Simulation summary

Sn at the Σ5 (001) twist grain boundary in bcc Mo, one solute atom per 0.99 nm² by r²SCAN (remark: not checked against measurements) → FS segregation energy with the solute staying at the site exposed by cleavage, substitutional site in bulk Mo as zero (negative = bound) -2.16 eV
Ta at the coincidence interface of Mo(110) with Ti-terminated TiN(111), one solute atom per 0.98 nm², matched at 14:13 surface cells, rotated by 0.8°, TiN strained by 0.2% and -2.7% by r²SCAN (remark: not checked against measurements; an idealized interface, with no sites tried inside the TiN) → free-surface segregation energy of a solute from a substitutional site in bulk Mo to the TiN fracture surface (negative if bound) 2.58 eV